Simulation summary

When interstitial Pd (Pd_{i}) diffusion in C-type O3Y2 (path: the lowest for long-range travel, charge +2) is calculated with hybrid DFT (HSE06) (remark: a change of spin could lower the barrier; the supercell may bias an open shell's anisotropy; not checked against measurements), the lowest eigenvalue of the saddle-point elastic dipole tensor relative to the orientation-averaged ground state (positive for lattice expansion) is -4.6 eV, the middle eigenvalue of ΔP = P_saddle − ⟨P_ground state⟩, with ⟨ ⟩ the average over orientations (positive for lattice expansion) is 6.7 eV and the highest principal value of the activation elastic dipole tensor (saddle point minus orientation-averaged ground state, positive for expansion) is 9.2 eV. When vacancy-mediated Hf diffusion on the Sn sublattice in rutile O2Sn (P42/mnm, No. 136) (path: the lowest for long-range travel along one line, charge -4) is calculated with hybrid DFT (HSE06) (remark: depends on the cell's size; not checked against measurements), the lowest eigenvalue of the saddle-point elastic dipole tensor relative to the orientation-averaged ground state (positive for lattice expansion) is -10.2 eV, the middle eigenvalue of ΔP = P_saddle − ⟨P_ground state⟩, with ⟨ ⟩ the average over orientations (positive for lattice expansion) is -1.6 eV and the highest principal value of the activation elastic dipole tensor (saddle point minus orientation-averaged ground state, positive for expansion) is 16.7 eV. We ran hybrid DFT (HSE06) on Ti migration by the vacancy mechanism in zinc-blende AlAs (F-43m) (path: the lowest for long-range travel, on Al's site, paired with a vacancy of Al, charge -2) (remark: not checked against measurements) and found that its lowest eigenvalue of the saddle-point elastic dipole tensor relative to the orientation-averaged ground state (positive for lattice expansion) is -6.0 eV, its middle eigenvalue of ΔP = P_saddle − ⟨P_ground state⟩, with ⟨ ⟩ the average over orientations (positive for lattice expansion) is -2.6 eV and its highest principal value of the activation elastic dipole tensor (saddle point minus orientation-averaged ground state, positive for expansion) is 3.0 eV. We ran DFT (r2SCAN) on Cl migration by the vacancy mechanism in α-quartz GeO2 (P3121) (path: the lowest for long-range travel along one line, on O's site, paired with a vacancy of O, charge +3) (remark: the pair may not be bound; a rival form or path lies close; depends on the cell's size; not checked against measurements) and found that its lowest eigenvalue of the saddle-point elastic dipole tensor relative to the orientation-averaged ground state (positive for lattice expansion) is -21.7 eV, its middle eigenvalue of ΔP = P_saddle − ⟨P_ground state⟩, with ⟨ ⟩ the average over orientations (positive for lattice expansion) is 0.3 eV and its highest principal value of the activation elastic dipole tensor (saddle point minus orientation-averaged ground state, positive for expansion) is 5.1 eV. We ran DFT (PBEsol) on interstitial F (F_{i}) diffusion in rock-salt CTa (path: the lowest for long-range travel) (remark: not checked against measurements) and found that its lowest eigenvalue of the saddle-point elastic dipole tensor relative to the orientation-averaged ground state (positive for lattice expansion) is 1.5 eV, its middle eigenvalue of ΔP = P_saddle − ⟨P_ground state⟩, with ⟨ ⟩ the average over orientations (positive for lattice expansion) is 3.0 eV and its highest principal value of the activation elastic dipole tensor (saddle point minus orientation-averaged ground state, positive for expansion) is 3.0 eV. When vacancy-mediated Ga diffusion on the W sublattice in W (path: the lowest for long-range travel) is calculated with DFT (PBEsol) (remark: this method missed its lab check), the lowest eigenvalue of the saddle-point elastic dipole tensor relative to the orientation-averaged ground state (positive for lattice expansion) is -5.4 eV, the middle eigenvalue of ΔP = P_saddle − ⟨P_ground state⟩, with ⟨ ⟩ the average over orientations (positive for lattice expansion) is 2.8 eV and the highest principal value of the activation elastic dipole tensor (saddle point minus orientation-averaged ground state, positive for expansion) is 3.3 eV. When interstitial Pd (Pd_{i}) diffusion in rhombohedral perovskite AlLaO3 (path: the lowest for long-range travel, charge +2) is calculated with hybrid DFT (HSE06) (remark: rough, as the host's stress is far from linear; depends on the cell's size; not checked against measurements), the lowest eigenvalue of the saddle-point elastic dipole tensor relative to the orientation-averaged ground state (positive for lattice expansion) is -10.2 eV, the middle eigenvalue of ΔP = P_saddle − ⟨P_ground state⟩, with ⟨ ⟩ the average over orientations (positive for lattice expansion) is 3.0 eV and the highest principal value of the activation elastic dipole tensor (saddle point minus orientation-averaged ground state, positive for expansion) is 23.1 eV. When interstitial Sb (Sb_{i}) diffusion in O4SiZr (I41/amd, No. 141) (path: the lowest for long-range travel along one line, charge +3) is calculated with hybrid DFT (HSE06) (remark: not checked against measurements), the lowest eigenvalue of the saddle-point elastic dipole tensor relative to the orientation-averaged ground state (positive for lattice expansion) is -5.2 eV, the middle eigenvalue of ΔP = P_saddle − ⟨P_ground state⟩, with ⟨ ⟩ the average over orientations (positive for lattice expansion) is -5.0 eV and the highest principal value of the activation elastic dipole tensor (saddle point minus orientation-averaged ground state, positive for expansion) is 1.8 eV. When interstitial Zn (Zn_{i}) diffusion in anatase O2Ti (path: the lowest for long-range travel, charge +2) is calculated with DFT (r2SCAN) (remark: not checked against measurements), the lowest eigenvalue of the saddle-point elastic dipole tensor relative to the orientation-averaged ground state (positive for lattice expansion) is -6.8 eV, the middle eigenvalue of ΔP = P_saddle − ⟨P_ground state⟩, with ⟨ ⟩ the average over orientations (positive for lattice expansion) is 4.0 eV and the highest principal value of the activation elastic dipole tensor (saddle point minus orientation-averaged ground state, positive for expansion) is 6.6 eV. We ran DFT (PBEsol) on Au migration by the interstitial mechanism in zinc-blende GaP (F-43m) (path: the lowest for long-range travel, charge -1) (remark: a rival form or path lies close; not checked against measurements) and found that its lowest eigenvalue of the saddle-point elastic dipole tensor relative to the orientation-averaged ground state (positive for lattice expansion) is -6.3 eV, its middle eigenvalue of ΔP = P_saddle − ⟨P_ground state⟩, with ⟨ ⟩ the average over orientations (positive for lattice expansion) is -1.0 eV and its highest principal value of the activation elastic dipole tensor (saddle point minus orientation-averaged ground state, positive for expansion) is 5.5 eV. When vacancy-mediated Ga diffusion on the Zn sublattice in zinc-blende SZn (path: the lowest for long-range travel, charge -1) is calculated with hybrid DFT (HSE06) (remark: not checked against measurements), the lowest eigenvalue of the saddle-point elastic dipole tensor relative to the orientation-averaged ground state (positive for lattice expansion) is -6.1 eV, the middle eigenvalue of ΔP = P_saddle − ⟨P_ground state⟩, with ⟨ ⟩ the average over orientations (positive for lattice expansion) is -3.7 eV and the highest principal value of the activation elastic dipole tensor (saddle point minus orientation-averaged ground state, positive for expansion) is 2.1 eV. When In migration by the interstitial mechanism in BN (F-43m) (path: the lowest for long-range travel, charge +1) is calculated with hybrid DFT (HSE06) (remark: not checked against measurements), the lowest eigenvalue of the saddle-point elastic dipole tensor relative to the orientation-averaged ground state (positive for lattice expansion) is -22.5 eV, the middle eigenvalue of ΔP = P_saddle − ⟨P_ground state⟩, with ⟨ ⟩ the average over orientations (positive for lattice expansion) is 5.4 eV and the highest principal value of the activation elastic dipole tensor (saddle point minus orientation-averaged ground state, positive for expansion) is 20.6 eV. We ran hybrid DFT (HSE06) on Ta migration by the interstitial mechanism in cubic BAs (F-43m) (path: the lowest for long-range travel, charge 0) (remark: a rival form or path lies close; not checked against measurements) and found that its lowest eigenvalue of the saddle-point elastic dipole tensor relative to the orientation-averaged ground state (positive for lattice expansion) is -9.4 eV, its middle eigenvalue of ΔP = P_saddle − ⟨P_ground state⟩, with ⟨ ⟩ the average over orientations (positive for lattice expansion) is -1.8 eV and its highest principal value of the activation elastic dipole tensor (saddle point minus orientation-averaged ground state, positive for expansion) is 32.3 eV.